{"formula": "gaseous WH4", "case": "name: tungsten tetrahydride", "xc": "binary-encounter-Bethe (BEB) theory on G0W0 levels//ωB97X-D3(BJ)", "remark": "not checked against measurements", "total electron-impact ionization cross section at 10 eV [Å²]": 0.160, "total electron-impact ionization cross section at 12 eV [Å²]": 0.511, "total electron-impact ionization cross section at 15 eV [Å²]": 2.00, "total electron-impact ionization cross section at 20 eV [Å²]": 4.16, "total electron-impact ionization cross section at 30 eV [Å²]": 6.53, "total electron-impact ionization cross section at 50 eV [Å²]": 7.87}
{"formula": "zircon-type ZrSiO4", "case": "La(Zr) center, spin-1 center in the +1 charge state, symmetry close to C1", "xc": "DD-PBE0 on HSE06 geometries", "remark": "the defect's images may have set the spin's place", "net spin on all the La atoms [electrons]": 0.01, "net spin on all the O atoms [electrons]": 2.06, "net spin on all the Si atoms [electrons]": -0.03, "net spin on all the Zr atoms [electrons]": -0.04}
{"formula": "the gas-phase dissociation SeCl(OSiMe3) → SeCl + OSiMe3", "xc": "r²SCAN-D4//ωB97X-D3(BJ)", "remark": "not checked against measurements", "bond dissociation energy at 0 K [eV]": 2.70}
{"formula": "ZrO2 + 6.25 at.% Ba + 12.5 at.% Nb (cation basis), orthorhombic Pbca, antipolar", "case": "relaxed lattice parameters and positions (zero stress), one Zr26Nb4Ba2O64 SQS, no configurational averaging", "xc": "r²SCAN+rVV10", "mean Bader charge of Nb [e]": 2.86, "mean Bader charge of Zr [e]": 2.68, "mean Bader charge of Ba [e]": 1.54, "mean Bader charge of O [e]": -1.32}
{"formula": "a-InGaO (In:Ga = 1:5)", "case": "Ga atom (bonded to 4 O; 3.48 Å from the defect) at interstitial H (charge -1; as H on metal; nearest metals Ga at 1.5 Å, Ga at 2.7 Å, Ga at 2.9 Å, In at 3.2 Å and Ga at 3.3 Å)", "xc": "r2SCAN", "remark": "such values missed their lab check; a learned potential made the glass; usually not the lowest form at this charge; includes a lasting rearrangement of the glass", "quadrupole coupling C_Q of ⁷¹Ga [MHz]": -11.4, "field-gradient asymmetry η": 0.57}
{"formula": "GaN(0001) with 75 % Cl coverage relative to top-layer Ga", "case": "reaction GaH* + Cl* + H2(g) → GaH2* + HCl(g) at a top Ga atom (originally bonded to 3 N and 2 Cl), in-plane supercell area: 1.05 nm2", "xc": "ωB97M-V//r²SCAN+rVV10", "remark": "not checked against measurements; a state may be metastable; the polar slab has an unscreened field", "reaction energy of the ligand's uptake [eV]": 4.21}
{"formula": "amorphous In-Ga-Zn oxide (In:Ga:Zn = 1:3:6)", "case": "O atom (bonded to 1 Ga and 3 Zn; 3.00 Å from the defect) at an O vacancy holding one H (charge +1; as H on metal; the missing O was bonded to 1 Ga and 2 Zn; nearest metals Zn at 1.8 Å, Ga at 1.8 Å, Ga at 2.8 Å, Zn at 2.9 Å and Zn at 3.4 Å)", "xc": "r2SCAN", "remark": "not checked against measurements; a learned potential made the glass; without the cell's charged background, about 0.2 eV higher per unit of positive charge; with the core hole its sign may differ", "initial-state O 1s binding-energy shift (relative to its element's mean in the defect-free film) [eV]": 0.06, "initial-state O 1s binding-energy shift (relative to the same atom without the defect) [eV]": 0.03}
{"formula": "shorted metal/Al0.67Sc0.33N/metal structure ((0001)-oriented wurtzite film, Ru(0001) electrodes)", "case": "8 cation planes thick, ordered alloy with zigzag chains of the rarer cation, hcp Ru strained to fit the film, abrupt single-domain model, with 1/3 N added for each outermost cation at its top interface, polarized toward the top interface", "xc": "PBEsol with a finer k-mesh on r²SCAN+rVV10 geometries", "remark": "the same calculation in HSE06 missed its lab check", "electron barrier (interface that the polarization points away from) [eV]": 1.13, "electron barrier (interface that the polarization points toward) [eV]": 1.60, "hole barrier (interface that the polarization points away from) [eV]": 1.71, "hole barrier (interface that the polarization points toward) [eV]": 1.24}
{"formula": "cubic diamond (C)", "case": "In(C) center, charge +1, spin 1, about C3v symmetry, nucleus: C with 3 C at 1.48 to 1.50 Å and 1 In at 1.93 Å, with the most spin, mean of 3 alike", "xc": "r²SCAN on HSE06 geometries", "net spin on the atom (in its Voronoi cell) [electrons]": 0.318}
{"formula": "MgO", "sg": "Fm-3m", "case": "Re on Mg's site, net spin 1 μB at charge 0 and 0 μB at charge -1", "xc": "DD-r²SCAN", "transition level above valence band (0/-1) [eV]": 6.75, "transition level below conduction band (0/-1) [eV]": 1.88}
{"formula": "β-Si3N4(0001) functionalized with NH2 at 6.0/nm² and NH at 6.0/nm²", "case": "band of the C-C stretch of CH3 bonded to C (mixed with the antisymmetric Si-N stretch of NH bonded to two Si; the higher in wavenumber of 2 such; one mode per cell) at the reacting site after the step Ru(dmbd)(CO)3 → Ru(dmbd)(CO)2* + CO (dmbd = 2,3-dimethylbutadiene), slab model with a cell area of 1.5 nm²", "xc": "r²SCAN+rVV10", "remark": "such values missed their lab check in r2SCAN+rVV10; the product may have lower forms", "harmonic wavenumber [cm-1]": 925}
{"formula": "a Ga dangling bond (backed by two As and one O) near the interface of Al2O3 on cation-terminated In0.5Ga0.5As(001)", "case": "0.5 Å into the In0.5Ga0.5As from interface 1, the upper cation-terminated (001) face of In0.5Ga0.5As against Al2O3, total charge 0, reaction: among the atoms of Ga• + HCl, a step that breaks As-In, In-O, O-Al and Cl-H and forms In-O, In-Cl, Ga-H and Al-O", "xc": "HSE06", "remark": "one path at one site in one model; the reactants have a lower arrangement; not checked against measurements", "reaction energy (final less initial state) [eV]": -0.52}
{"formula": "fluorinated β-Ga2O3(010) with 11.6 F/nm²", "case": "ligand transfer F* + SnCl4 → Cl* + SnFCl3, which hands Cl to a top Ga atom (originally bonded to 3 F and 2 O), in-plane supercell area: 1.37 nm2", "xc": "HSE06-D3(BJ)//r²SCAN+rVV10", "remark": "not checked against measurements; the surface is metastable, as it has a lower form", "energy of the most strongly bound state found (relative to the separated reactants) [eV]": -1.79, "reaction energy (from the most strongly bound state found to the separated products) [eV]": 1.68}
{"formula": "α-cristobalite SiO2(101) with 4.9 Q3 silanols (single Si-OH) per nm²", "case": "reaction O-Ni(acac)* + H2O → O-Ni(OH)* + Hacac (co-reactant's ligand exchange; following O-H* + Ni(acac)2 → O-Ni(acac)* + Hacac; the grafted Ni is bonded to one O and one OH of the surface), 1.63 nm² simulation cell", "xc": "r²SCAN+rVV10", "length of the new Ni-O bond in the product [Å]": 1.82, "length of the new H-O bond in the product [Å]": 1.01}
{"formula": "gaseous AcOnBu", "case": "name: butyl acetate", "xc": "CCSD(T)//ωB97X-D3(BJ)", "remark": "not checked against measurements; the ion is at best metastable", "adiabatic electron affinity (the anion is in loosely held pieces) [eV]": -0.19, "anion vertical detachment energy (the anion is in loosely held pieces) [eV]": 4.02}
{"formula": "monoclinic HfO2", "case": "nearest-neighbor Zr(Hf)–N(O) pair, charge 0, spin 1/2, on the O site with 3 Hf at a mean 2.08 Å, about C1 symmetry, nucleus: O with 3 Hf at 2.05 to 2.13 Å, 2.79 Å from the atom with the most spin", "xc": "PBEsol on HSE06 geometries", "remark": "this charge is never the stable one; the sign means little, as η is near 1", "quadrupole coupling eQVzz/h of ¹⁷O [MHz]": -0.46}
{"formula": "H-terminated Ge(110)", "case": "neutral Te atom on Ge's site, 1.36 nm² simulation cell", "xc": "rev-vdW-DF2//r²SCAN+rVV10", "remark": "r2SCAN+rVV10 missed its lab check", "segregation energy from the sixth atomic layer to the top atomic layer (negative if favourable) [eV]": -1.14, "segregation energy from the sixth atomic layer to the third atomic layer (negative if favourable) [eV]": -0.03, "segregation energy from the sixth atomic layer to the fourth atomic layer (negative if favourable) [eV]": -0.04, "segregation energy from the sixth atomic layer to the top atomic layer, with that site's H gone to the gas as ½ H2 (negative if favourable) [eV]": -1.53}
{"formula": "heavily doped SiGe (F-43m) with 1.56% substitution of Si by Pb ([Pb] = 3.7×10²⁰ cm⁻³)", "case": "ordered alloy, periodic dopants (q = 0, site sym. -43m), undoped r2SCAN cell", "xc": "r2SCAN", "remark": "not checked against measurements", "mean nearest-neighbor distance of Pb [Å]": 2.615, "displacement of Pb from the lattice site [Å]": 0.00, "mean nearest-neighbor distance of the replaced atom in the undoped host [Å]": 2.402}
{"formula": "reaction Ti(cyclo[CCHCHCHCH])Cl3* → TiCl3* + cyclo[CCHCHCHCH]* on Si-terminated C49-TiSi2(021) (axes a < c < b)", "xc": "harmonic transition-state theory on optB88-vdW//rev-vdW-DF2", "remark": "the same calculation in rev-vdW-DF2 missed its lab check on barriers; the saddle has no imaginary mode on a rigid slab; a much lower path may exist; DFT didn't follow the whole path", "log10 of the forward rate constant in s⁻¹ (200 °C)": 0.9, "log10 of the forward rate constant in s⁻¹ (300 °C)": 3.0, "log10 of the forward rate constant in s⁻¹ (400 °C)": 4.5}
{"formula": "aqueous-phase [In(C3H4N2)2(OH)(H2O)3]2+", "case": "octahedral, singlet, ligand bound by 2 ring N, protonated at ring N ×2; ligand, in any protonation state: pyrazole", "xc": "ωB97M-V/SMD//B3LYP-D4 with no outer waters", "HOMO energy [eV]": -10.037, "LUMO energy (may be a diffuse state) [eV]": 0.158, "continuum solvation energy [kJ/mol]": -798.9, "dipole moment (about the center of mass) [D]": 7.20}
{"formula": "bixbyite In2O3", "sg": "Ia-3", "case": "B on In's site, C2-symmetric In site, charge +3, 1 unpaired electron, B relaxed off the site, no free-carrier scattering", "xc": "HSE06 (partly with r²SCAN force constants) + T-matrix and Boltzmann transport", "remark": "the same calculation in r2SCAN missed its lab check on dopants that give free carriers; the defect's scattering is probably a little low; leaves out scattering by the defect's spin or reorientation; rough, as it's largely extrapolated to long waves", "lattice thermal conductivity at 300 K (1e21 defects/cm³) [W/(m K)]": 4.89}
{"formula": "amorphous multicomponent oxide with In, Ga and Zn cations in a mole ratio of 1:1:4", "case": "Zn atom (bonded to 4 O; 3.46 Å from the defect) at an O vacancy holding one H (charge +1; as H on metal; the missing O was bonded to 1 In and 2 Zn; nearest metals Zn at 1.7 Å, Zn at 1.7 Å, Zn at 2.8 Å, In at 3.0 Å and In at 3.3 Å)", "xc": "LAK on r²SCAN geometries", "remark": "such values missed their lab check; a learned potential made the glass; includes a lasting rearrangement of the glass; the sign means little, as η is near 1", "quadrupole coupling C_Q of ⁶⁷Zn [MHz]": -12.1}
{"formula": "bilayer of α-In2Se3-type Al2Te3 (fourfold side up) on α-In2Se3-type Al2Te3 (fourfold side down) sliding from AbBcA BcAaB to AbBcA CaBbC stacking", "case": "stacking listed bottom to top, anions in uppercase", "xc": "LDA", "remark": "not checked against measurements; a change to the β form may be easier than sliding", "sliding barrier (out of AbBcA BcAaB stacking) [meV per unit cell]": 33.35, "sliding barrier per area (out of AbBcA BcAaB stacking) [meV/Å²]": 2.365, "sliding barrier (out of AbBcA CaBbC stacking) [meV per unit cell]": 12.91}
{"formula": "Na on Ti's site in amorphous Ti38B25N37", "case": "mean over sites", "xc": "RPBE on r²SCAN geometries", "remark": "not checked against measurements; a learned potential made the glass", "substitution energy (against bulk Na and bulk Ti) [eV]": 2.52}
{"formula": "a-GaZnO (Ga:Zn = 2:1)", "case": "Ga atom (neighbours O at 1.83, 1.83 and 1.94 Å; H at 1.60 Å; nearest metal Zn at 2.80 Å; 1.6 Å from the defect) at an O vacancy holding one H (charge +1; as H on metal; the missing O was bonded to 2 Ga and 2 Zn; nearest metals Ga at 2.2 Å, Zn at 2.4 Å, Ga at 2.4 Å, Zn at 2.6 Å and Ga at 3.5 Å)", "xc": "r2SCAN", "remark": "not checked against measurements; a learned potential made the glass; without the cell's charged background, about 0.2 eV higher per unit of positive charge; with the core hole its sign may differ", "initial-state Ga 1s binding-energy shift (relative to its element's mean in the defect-free film) [eV]": 0.18, "initial-state Ga 1s binding-energy shift (relative to the same atom without the defect) [eV]": 0.07}
{"formula": "hydroxylated α-Al2O3(0001) (15.3 bridging OH/nm²)", "case": "band of the rock of CH3 bonded to Al (mixed with the antisymmetric Al-O stretch of O bonded to three Al; bend of OH bonded to two Al; the highest in wavenumber of 3 such; one mode per cell) at the reacting site after the step O-SiMe3* + Al2Me6 → O-Al2Me5* + SiMe4 (earlier: SiMe3(NMe2) binds at O-H and loses NMe2 as HNMe2), slab model with a cell area of 1.4 nm²", "xc": "r²SCAN+rVV10", "remark": "the product may have lower forms", "share of the named motion in the band [%]": 41}
{"formula": "CaO", "sg": "Fm-3m, no. 225", "case": "stretched along [111], otherwise unconstrained", "xc": "RPBE", "remark": "past the first instability in r2SCAN", "true tensile stress (at 35% tensile strain) [GPa]": 43.9, "true tensile stress (at 37.5% tensile strain) [GPa]": 44.5, "true tensile stress (at 40% tensile strain) [GPa]": 44.7, "true tensile stress (at 42.5% tensile strain) [GPa]": 44.6, "true tensile stress (at 45% tensile strain) [GPa]": 44.2, "true tensile stress (at 47.5% tensile strain) [GPa]": 43.8}
{"formula": "Mo", "sg": "Im-3m, no. 229", "case": "Au impurity on the (110) surface, substitutional Au on a top-layer Mo site at the step foot of unreconstructed vicinal (5 4 -1), 11.5 Å wide terraces, one Au every 8.1 Å along the [1-11] step direction", "xc": "PBEsol", "height above the unrelaxed step edge [Å]": -1.71, "offset from the unrelaxed step edge towards the lower terrace [Å]": 1.62, "shortest Au-Mo distance [Å]": 2.67}
{"formula": "Ge-F cleavage by HF(aq) in Ge(OH)3-F", "case": "3 added explicit waters, c(etchant) = 1 mol/L, along the associative path", "xc": "r²SCAN-D4/SMD//B3LYP-D4", "remark": "this method missed its lab check", "Gibbs energy of the reactant complex relative to the separated reactants (25 °C) [kJ/mol]": 12.1, "Gibbs energy of the first transition state relative to the separated reactants (Ge-F forms and H transfer, 25 °C) [kJ/mol]": 16.8, "Gibbs energy of the intermediate relative to the separated reactants (adduct, 25 °C) [kJ/mol]": -9.5, "Gibbs energy of the second transition state relative to the separated reactants (Ge-F breaks and H transfer, 25 °C) [kJ/mol]": 17.5, "Gibbs energy of the product complex relative to the separated reactants (25 °C) [kJ/mol]": 12.1}
{"formula": "amorphous multicomponent oxide with In, Ga and Zn cations in a mole ratio of 1:4:1", "case": "O atom (bonded to 1 In and 2 Ga; 3.08 Å from the defect) at an O vacancy holding one H (charge -1; as H on metal; the missing O was bonded to 3 Ga and 1 Zn; nearest metals Ga at 1.5 Å, Ga at 1.8 Å, Zn at 2.2 Å, Ga at 2.4 Å and Zn at 3.4 Å)", "xc": "r2SCAN", "remark": "not checked against measurements; a learned potential made the glass; it may ionize in a larger cell; metals trap two of the electrons, and in HSE06 such forms are almost never as stable as charge +1; without the cell's charged background, about 0.2 eV higher per unit of positive charge; with the core hole its sign may differ", "initial-state O 1s binding-energy shift (relative to its element's mean in the defect-free film) [eV]": -0.20, "initial-state O 1s binding-energy shift (relative to the same atom without the defect) [eV]": -0.09}
{"formula": "monoclinic ZrO2", "sg": "P21/c, no. 14", "case": "Mo(Zr) center, charge -1, spin 3/2, about C1 symmetry, nucleus: Zr with 7 O at 2.06 to 2.27 Å, 3.18 Å from the atom with the most spin", "xc": "HSE06", "remark": "hardly checked against measurements for such a metal; the isotropic part lacks core polarization", "axial ⁹¹Zr hyperfine coupling b (A∥ = a + 2b) [MHz]": -0.26}
{"formula": "RuSi", "sg": "Pm-3m", "case": "in shear on (112) along [-1-11], other stresses relaxed", "xc": "r2SCAN", "remark": "past the first instability in r2SCAN", "strain normal to the plane (at 17.5% shear strain) [%]": 0.5, "strain normal to the plane (at 21% shear strain) [%]": 1.3, "strain normal to the plane (at 24.5% shear strain) [%]": 2.1, "strain normal to the plane (at 28% shear strain) [%]": 2.7}